First-principles data

ωB97M(2)//PBE0-D3(BJ) predicts that the gas-phase reaction YI → Y + I (remark: not checked against measurements) has a BDE at 298 K of 359.2 kJ mol⁻¹.
transition-state theory on optB88-vdW//r2SCAN+rVV10 predicts that the reaction [C2H5O]* + Hf(NMe2)4 → NMe2* + [C2H5O]Hf(NMe2)3 (Hf(NMe2)4 = tetrakis(dimethylamido)hafnium) at a full inhibitor layer of ethanol (bound by EtOH → C2H5O* + ½ H2; 6.7 per nm²) on clean tungsten (110) surface (A = 1.48 nm², P = 10 Pa) (remark: not checked against measurements; an inhibitor lifts off the surface, over an unknown barrier; an unconfirmed saddle; the separated products may be too high; with estimated vibrations) has a log10(r_net / s⁻¹) per site at 150 °C, competing reactions neglected of -25.8, a log10(r_net / s⁻¹) per site at 250 °C, competing reactions neglected of -22.2 and a log10(r_net / s⁻¹) per site at 350 °C, competing reactions neglected of -19.7.
harmonic transition-state theory on RPBE//rev-vdW-DF2 predicts that the reaction Si2H6* → 2 SiH3* on Mo(110) precovered with 10.7 F per nm² (1.12 nm² cell) (remark: the layer rearranges into a higher form than its reference, and a lower one may exist; an adsorbed state may be short-lived; it may split as it lands; the layer has a lower arrangement that the search missed; only an estimate, as no saddle converged; further bonds break past the saddle; the reactant is unbound in this method, so this means little) has a log10(k_f/s⁻¹) at 200 °C of 2.5, a log10(k_f/s⁻¹) at 300 °C of 3.9 and a log10(k_f/s⁻¹) at 400 °C of 5.0.
RPBE//rev-vdW-DF2 predicts that cyclo[CH2CH2CH2CH2CH]* → cyclo[CH2CH2CH2CHCH]* + H* on Si-terminated tetragonal MoSi2(112) (remark: the barrier may be too low, as DFT didn't follow the whole path) has an E_a from the adsorbed reactant of 1.82 eV.
ωB97M-V//r2SCAN+rVV10 gives SiMe3(NHSiMe3) adsorbed on amorphous InGaZnO4 with 6.9 OH per nm² (molecular adsorption, coverage 0.86 nm⁻²) (remark: not checked against measurements; one small patch, and a learned potential made the glass; the surface is metastable, as it has a lower form) an adsorption energy, defined as E(adsorbate/surface) − E(surface) − E(free adsorbate) of -1.33 eV.
transition-state theory on HSE06-D3(BJ)//r2SCAN+rVV10 gives Si3H8 adsorbed on amorphous SiO2 with 4.1×10¹⁴ OH/cm² (A = 1.45 nm², P = 10 Pa) (remark: not checked against measurements; one patch of a glass that a learned potential made; the slab has a lower form) a lg θ_eq for molecular adsorption at 250 °C, with no reactions considered of -5.7.
TASK on r2SCAN+rVV10 geometries gives a tetragonal BaTiO3(001) film (space group P4mm) between two short-circuited RuO2-terminated SrRuO3(001) electrodes (17-cation-layer film, BaO termination, biaxial epitaxial strain of -1%, SrRuO3 (cubic perovskite) strained to the film lattice, abrupt monodomain model) (remark: the same calculation in r2SCAN+rVV10 missed its lab check; sensitive to spin; a band edge is near the Fermi level in r2SCAN+rVV10, so carriers may spill into the film; includes any change in the interface's bonding) a Φ_n(P away from electrode) − Φ_n(P toward electrode) of 1.09 eV.
r2SCAN+rVV10 predicts that the reaction Ga* + F* + HCl(g) → GaCl* + HF(g) at a top Ga atom (originally bonded to 3 N and 3 F) on GaN(0001), with three F for every four top Ga atoms (surface area of 1.40 nm² per cell) (remark: not checked against measurements; the polar slab has an unscreened field) has a reaction energy of the ligand uptake step of -0.45 eV.